N dangling bond (backed by three Ga) near the interface of Si₃N₄ on the polar faces of GaN, 0.8 Å into the GaN from interface 2, the N face, (000-1), of GaN against Si3N4, total charge +1, reaction: N-H + H on an anion → bare N + H2 by HSE06 (remark: one path at one site in one model; the end was held apart, and is no minimum; a lower spin state wasn't relaxed; not checked against measurements) => energy of the final state relative to the neutral dangling bond alone, H2 in the gas and a hole at the valence edge of GaN -0.17 eV
a Ga dangling bond (backed by three N) near the interface of SiO2 on the polar faces of GaN, 0.7 Å into the GaN from interface 1, the Ga face, (0001), of GaN against SiO2, total charge +1, reaction: Ga-H + H on an anion → bare Ga + H2 by r2SCAN (remark: one path at one site in one model; the end is hardly a minimum; not checked against measurements) => energy of the final state relative to the neutral dangling bond alone, H2 in the gas and a hole at the valence edge of GaN -2.38 eV